formula, symmetry, functional, result
rhombohedral Cs4Pm3YS8, "R-3m, rhombohedral", r²SCAN+rVV10, electron density-of-states effective mass 1.2 m_0; effective density of states in the conduction band at 300 K 3.3e+19 per cm³; energy separation to the next conduction band 0.00 eV; hole mass 0.99 m_0; density of states effective mass of holes 1.9 m_0; 300 K effective density of valence-band states NV 6.8e+19 per cm³
C6H4N2O2S, P21/c, r²SCAN+rVV10, electron density-of-states effective mass 11 m_0; effective density of states in the conduction band at 300 K 9.3e+20 per cm³; energy separation to the next conduction band 0.00 eV; hole mass 5.6 m_0; density of states effective mass of holes 5.5 m_0; 300 K effective density of valence-band states NV 3.2e+20 per cm³
rhombohedral Cs2U3MoO12, "R-3m, rhombohedral", r²SCAN+U, electron density-of-states effective mass 6.8 m_0; effective density of states in the conduction band at 300 K 4.5e+20 per cm³; gap to the next-higher conduction band in the same spin channel 0.10 eV; ΔE from CBM to opposite-spin CBM 0.12 eV; hole mass 1.4 m_0; density of states effective mass of holes 1.4 m_0
BaSr3Mn4O12, P-6m2, r²SCAN+U, electron density-of-states effective mass 5.3 m_0; effective density of states in the conduction band at 300 K 3e+20 per cm³; gap to the next-higher conduction band in the same spin channel 0.00 eV; hole mass 2.1 m_0; density of states effective mass of holes 1.9 m_0; 300 K effective density of valence-band states NV 6.4e+19 per cm³
trigonal BaFeCd2H8, "P-3m1, trigonal", r²SCAN, electron density-of-states effective mass 1.6 m_0; effective density of states in the conduction band at 300 K 5.3e+19 per cm³; energy separation to the next conduction band 1.02 eV; hole mass 6.8 m_0; density of states effective mass of holes 21 m_0; 300 K effective density of valence-band states NV 2.4e+21 per cm³
monoclinic Cs2UO2Br4, "P2_1/c, monoclinic", r²SCAN+rVV10, electron density-of-states effective mass 36 m_0; effective density of states in the conduction band at 300 K 5.5e+21 per cm³; energy separation to the next conduction band 0.00 eV; hole mass 7.7 m_0; density of states effective mass of holes 7.1 m_0; 300 K effective density of valence-band states NV 4.8e+20 per cm³
monoclinic Ba2Co3F10, "C2/m, monoclinic", r²SCAN+U, electron density-of-states effective mass 26 m_0; effective density of states in the conduction band at 300 K 3.4e+21 per cm³; gap to the next-higher conduction band in the same spin channel 0.01 eV; density of states effective mass of holes 14 m_0; 300 K effective density of valence-band states NV 1.4e+21 per cm³; splitting between the top valence band and the next same-spin band 0.07 eV
orthorhombic BaCoO2Br, "Cmcm, orthorhombic", r²SCAN+U, electron density-of-states effective mass 4.9 m_0; effective density of states in the conduction band at 300 K 2.7e+20 per cm³; gap to the next-higher conduction band in the same spin channel 0.49 eV; hole mass 6.8 m_0; density of states effective mass of holes 11 m_0; 300 K effective density of valence-band states NV 8.7e+20 per cm³
orthorhombic Ba2SmInTe5, "Cmc2_1, orthorhombic", r²SCAN+rVV10, electron density-of-states effective mass 0.30 m_0; effective density of states in the conduction band at 300 K 4.1e+18 per cm³; energy separation to the next conduction band 0.34 eV; hole mass 0.76 m_0; density of states effective mass of holes 0.97 m_0; 300 K effective density of valence-band states NV 2.4e+19 per cm³
orthorhombic As2S5, "Fdd2, orthorhombic", r²SCAN+rVV10, electron density-of-states effective mass 1.9 m_0; effective density of states in the conduction band at 300 K 6.4e+19 per cm³; energy separation to the next conduction band 0.08 eV; hole mass 1.4 m_0; density of states effective mass of holes 3.3 m_0; 300 K effective density of valence-band states NV 1.5e+20 per cm³
K5NpO4(O2)2, I-4, r²SCAN, electron density-of-states effective mass 32 m_0; effective density of states in the conduction band at 300 K 4.5e+21 per cm³; energy separation to the next conduction band 0.63 eV; hole mass 22 m_0; density of states effective mass of holes 21 m_0; 300 K effective density of valence-band states NV 2.4e+21 per cm³
cubic Cs2RuCl6, "Fm-3m, cubic", r²SCAN+rVV10, electron density-of-states effective mass 5.0 m_0; effective density of states in the conduction band at 300 K 2.8e+20 per cm³; gap to the next-higher conduction band in the same spin channel 0.02 eV; hole mass 6.5 m_0; density of states effective mass of holes 5.8 m_0; 300 K effective density of valence-band states NV 3.5e+20 per cm³